Calculated properties

Hf₂ZrAuN (space group #123) by r²SCAN -> Im ε_inter at ħω = 3 eV 17, Im ε_inter at ħω = 5 eV 7.3